DFT results

formula; symmetry; case; method; remark; result; experimental value
fluorite-type magnesium fluoride; -; -; PBEsol; -; "Voigt–Reuss–Hill shear modulus 39.74 GPa; E_Hill 106.8 GPa; elastic modulus C11 281.9 GPa; elastic modulus C12 30.29 GPa; elastic modulus C44 13.53 GPa"; "MgF2 (P42/mnm): Young's modulus 138 GPa (298 K); MgF2 (rutile, P42/mnm): shear modulus 54.31 GPa (single crystal, 298 K, Hill average from single-crystal constants, ultrasonic pulse)"
Ag2Co5Cu; Cmmm; -; EAM (force field); -; "Voigt–Reuss–Hill shear modulus 43.36 GPa; E_Hill 118.7 GPa; Hill-averaged Poisson ratio 0.368; longitudinal acoustic velocity (polycrystalline average) 4.761 km/s; isotropic aggregate V_S 2.173 km/s; θ_D from the mean sound velocity 310.3 K"; -
AgLaSe; P4/nmm; -; PET-MAD-S 1.6 (machine-learned potential); -; "Voigt–Reuss–Hill shear modulus 8.27 GPa; E_Hill 22.96 GPa; elastic modulus C11 47.00 GPa; elastic modulus C12 33.43 GPa; elastic modulus C13 20.63 GPa; elastic modulus C33 62.14 GPa"; -
ordered MoCoSi0.25Ge0.75; P-43m; -; PET-OMat-S (machine-learned potential); -; "Voigt–Reuss–Hill shear modulus 61.37 GPa; E_Hill 164.8 GPa; elastic modulus C11 254.2 GPa; elastic modulus C12 134.6 GPa; elastic modulus C44 62.45 GPa; Hill-averaged Poisson ratio 0.343"; -
LaNiRuSn2; P4/nmm; -; PET-OMat-S (machine-learned potential); -; "Voigt–Reuss–Hill shear modulus 31.43 GPa; E_Hill 85.16 GPa; elastic modulus C11 148.1 GPa; elastic modulus C12 71.02 GPa; elastic modulus C13 77.58 GPa; elastic modulus C33 132.3 GPa"; -
GdP2Y; R-3m; -; PET-OMat-S (machine-learned potential); -; "Voigt–Reuss–Hill shear modulus 51.20 GPa; E_Hill 126.4 GPa; elastic modulus C11 143.7 GPa; elastic modulus C12 40.58 GPa; elastic modulus C13 53.60 GPa; elastic modulus C33 130.4 GPa"; -
FePdSb2Sr; F222; -; PET-OMat-S (machine-learned potential); -; "Voigt–Reuss–Hill shear modulus 23.54 GPa; E_Hill 60.64 GPa; highest Γ-point phonon frequency of the simulation cell 190.6 cm-1; Hill-averaged Poisson ratio 0.288; longitudinal acoustic velocity (polycrystalline average) 3.368 km/s; isotropic aggregate V_S 1.839 km/s"; -
CdHg4Se5; I-4; -; PBEsol; -; "Voigt–Reuss–Hill shear modulus 14.62 GPa; E_Hill 40.08 GPa; elastic modulus C11 67.25 GPa; elastic modulus C12 41.34 GPa; elastic modulus C13 46.40 GPa; elastic modulus C33 61.81 GPa"; -
Ru6PtNi2; P-3m1; -; PET-OMat-S (machine-learned potential); -; "Voigt–Reuss–Hill shear modulus 129.9 GPa; E_Hill 332.5 GPa; elastic modulus C11 472.6 GPa; elastic modulus C12 178.7 GPa; elastic modulus C13 126.7 GPa; elastic modulus C33 463.2 GPa"; -
GeBiTe3; P-31m; -; MACE-MPA-0+D3(BJ) (machine-learned potential); -; "Voigt–Reuss–Hill shear modulus 15.28 GPa; E_Hill 39.64 GPa; elastic modulus C11 60.79 GPa; elastic modulus C12 18.99 GPa; elastic modulus C13 22.82 GPa; elastic modulus C33 43.93 GPa"; -
B2Mn2Y; I4/mmm; -; MACE-MPA-0 (machine-learned potential); -; "Voigt–Reuss–Hill shear modulus 78.63 GPa; E_Hill 186.4 GPa; elastic modulus C11 212.4 GPa; elastic modulus C12 86.35 GPa; elastic modulus C13 46.57 GPa; elastic modulus C33 138.7 GPa"; -
ordered CsRbAuP0.5As0.5; Pm; -; PET-OMat-S (machine-learned potential); -; "Voigt–Reuss–Hill shear modulus 4.18 GPa; E_Hill 11.39 GPa; Hill-averaged Poisson ratio 0.363; longitudinal acoustic velocity (polycrystalline average) 1.901 km/s; isotropic aggregate V_S 0.882 km/s; θ_D from the mean sound velocity 89.43 K"; -
Cu7Ag; Fm-3m; on the lattice of Pd7Ag; LDA+SOC; doubtful; "Voigt–Reuss–Hill shear modulus 27.53 GPa; E_Hill 69.11 GPa; elastic modulus C44 37.66 GPa; Hill-averaged Poisson ratio 0.255; longitudinal acoustic velocity (polycrystalline average) 3.237 km/s; isotropic aggregate V_S 1.856 km/s"; -
FeRh2In; P4/mmm; -; PET-OMat-S (machine-learned potential); -; "Voigt–Reuss–Hill shear modulus 59.42 GPa; E_Hill 159.7 GPa; elastic modulus C11 220.6 GPa; elastic modulus C12 146.3 GPa; elastic modulus C13 148.9 GPa; elastic modulus C33 202.0 GPa"; -
antifluorite lithium telluride; -; -; optB88-vdW; -; "Voigt–Reuss–Hill shear modulus 18.93 GPa; E_Hill 45.96 GPa; elastic modulus C11 47.53 GPa; elastic modulus C12 16.38 GPa; elastic modulus C44 21.57 GPa"; -
Co2Gd2Mg3; C2/m; -; MACE-MPA-0 (machine-learned potential); -; "Voigt–Reuss–Hill shear modulus 22.03 GPa; E_Hill 57.95 GPa; Hill-averaged Poisson ratio 0.315; longitudinal acoustic velocity (polycrystalline average) 3.797 km/s; isotropic aggregate V_S 1.972 km/s; θ_D from the mean sound velocity 237.6 K"; -